HfVFeC (space group P4mm, tetragonal) | r2SCAN (remark: the magnetic order is undecided) | largest local moment: 2.70 μB | magnetisation μ_0M: 0.15 T | unsigned degree of spin polarisation at E_F: 6 %
Sb₂SiS₅ (space group I4mm, tetragonal) | r²SCAN+rVV10 | volume: 25.3 A^3/atom